{"formula": "LiRu9Pd2", "sg": "P-6m2, No. 187", "xc": "r²SCAN", "magnetic moment [μB/atom]": 0.00}
{"formula": "RuIn2", "sg": "Fddd, No. 70", "xc": "r2SCAN+rVV10", "magnetic moment [μB/atom]": 0.00}